Computed values

crystal; space group; system; theory; remark; result
Ga4GeSb2Te; No. 121; Si on the Ga site (Si(Ga)); r2SCAN+rVV10 with HSE06 band edges; further charges may be stable; "transition level (1-/1+) above E_v 0.88 eV; transition level (1-/1+) below E_c 0.03 eV"
Ag2VO2(AsO4); No. 2; As monovacancy (v(As)); hybrid DFT (HSE06); further charges may be stable; "transition level (4-/2-) above E_v 2.00 eV; transition level (4-/2-) below E_c 0.91 eV"
LaBi3Se6; No. 11; Se monovacancy (V(Se)), at (0.57, 0.25, 0.4) on a 2e lattice site; r2SCAN+rVV10 with HSE06 band edges; further charges may be stable; "transition level (0/2+) above E_v 0.61 eV; transition level (0/2+) below E_c 0.96 eV; transition level (2-/0) above E_v 1.20 eV; transition level (2-/0) below E_c 0.38 eV"
magnesium germanium nitride; No. 8; N monovacancy (V(N)), 2a site at (0.44, 0, 0.8); r2SCAN with HSE06 band edges; further charges may be stable; "donor level (0/1+) above E_v 2.54 eV; donor level (0/1+) below E_c 0.22 eV"
Ga7BN8; No. 8; Cr on the Ga site (Cr(Ga)), 4b site (0.34, 0.24, 0.17); r2SCAN with HSE06 band edges; -; "acceptor level (1-/0) above E_v 3.03 eV; acceptor level (1-/0) below E_c 0.36 eV"
HgCd2S3; No. 36; S on the Cd site (S(Cd)); r2SCAN+rVV10 with HSE06 band edges; further charges may be stable; "double donor level (1+/2+) above E_v 0.34 eV; double donor level (1+/2+) below E_c 1.27 eV; donor level (0/1+) above E_v 0.69 eV; donor level (0/1+) below E_c 0.92 eV"
CdBeSe2; No. 33; Be self-interstitial (Be(i)); hybrid DFT (HSE06); -; "double donor level (1+/2+) above E_v 1.87 eV; double donor level (1+/2+) below E_c 0.95 eV; donor level (0/1+) above E_v 2.58 eV; donor level (0/1+) below E_c 0.23 eV; acceptor level (1-/0) above E_v 2.64 eV; acceptor level (1-/0) below E_c 0.18 eV"
CuZn2AlS4; I-42m; Al on Zn's site; r2SCAN with HSE06 band edges; -; "transition level (1-/1+) above E_v 2.91 eV; transition level (1-/1+) below E_c 0.17 eV"